Calculations on decohesion at a (111) layer of carbon atoms substituting for silicon in Si (Fd-3m, #227) (1.95 C atoms/nm² (1 per 4 primitive surface cells), charge-neutral supercell, cleaved between atomic layers 2.36 Å apart) with PBEsol on rescaled r²SCAN geometries (remark: not checked against measurements; may be of another magnetic state; may depend on the slab's thickness; less certain, as the guest may lift the face's reconstruction) yield a change in the relaxed work of separation per C atom (its segregation energy from the crystal to the new surface, negative if it embrittles) of -0.41 eV, a relative change in the relaxed work of separation (from the pure crystal's) of -4.5 % and a relaxed work of separation (both faces together) of 2.71 J/m².